compound & space group & functional & remark & energy of mixing from Hf2ZrS2Se4 and Hf2ZrS2Te4 in the C2/m structure [meV/atom] \\
\hline
Hf2ZrS2TeSe3 & Cm, No. 8 & HSE06+D3(BJ) & doubtful: it includes the strain energy of another functional's geometry & 8.999 \\